crystal; space group; method; remark; result
intermetallic TiV₃Mo₄Pd₄; #107; r2SCAN; -; "density 9.431 g/cc; average nearest-neighbor distance 2.614 Å; cell length a 4.413 Å; unit-cell edge length c 18.27 Å; average distance d_avg from V to the 14 nearest atoms 2.845 Å; average distance d_avg from Ti to the 14 nearest atoms 2.862 Å"
intermetallic TiMnPd₆Zn₈; #139; r2SCAN; doubtful; "density 9.211 g/cc; average nearest-neighbor distance 2.632 Å; cell length a 4.329 Å; unit-cell edge length c 24.32 Å; average distance d_avg from Mn to the 14 nearest atoms 2.860 Å; average distance d_avg from Ti to the 14 nearest atoms 2.860 Å"
Ta₃NbCr₄B₈ (tantalum niobium chromium boride); #8; r2SCAN; -; "density 9.806 g/cc; average nearest-neighbor distance 2.042 Å; cell length a 8.865 Å; unit-cell parameter b 6.066 Å; unit-cell edge length c 6.265 Å; conventional unit cell angle β 110.8 degrees"
Al₃Ga₂NP₄; #1; HSE06; -; "density 3.325 g/cc; average nearest-neighbor distance 2.145 Å; cell length a 5.240 Å; unit-cell parameter b 6.402 Å; unit-cell edge length c 6.403 Å; mean Al NN distance 1.928 Å"